amorphous SiO2 with 1.4 free OH per nm², etch step (*O)2SiF2 + Cl2(g) → (*O)SiClF2 + *OCl (Cl2 breaking the Si-O back bond; once the site has reacted with 1 HF), at the Si that starts bonded to F at 1.58, F at 1.58, O at 1.59 and O at 1.61 Å, whose 1.61 Å bond breaks, 1.45 nm² cell; HSE06-D3(BJ)//r2SCAN+rVV10 (remark: one patch of a glass that a learned potential made; one site of one small amorphous model; the surface is metastable, as it has a lower form); calculated thin-slab bandgap (before the etch step, surface states included): 7.12 eV; E_HOMO − E_vac of the slab before reaction: -9.14 eV; lowest unoccupied orbital energy of the initial slab on the absolute vacuum scale: -2.01 eV